{"compound": "amorphous InGaZnO4 with a low mass density of 5.24 g cm⁻³", "system": "O atom (bonded to 1 In and 2 Ga; 2.71 Å from the defect) at an O vacancy (charge 0; the missing O was bonded to 1 In, 1 Ga and 1 Zn; nearest metals Zn at 1.6 Å, Ga at 1.8 Å, In at 2.5 Å, Zn at 2.6 Å and In at 3.1 Å)", "method": "r2SCAN", "remark": "such values missed their lab check; a learned potential made the glass", "quadrupole coupling C_Q of ¹⁷O [MHz]": 5.62, "field-gradient asymmetry η": 0.67}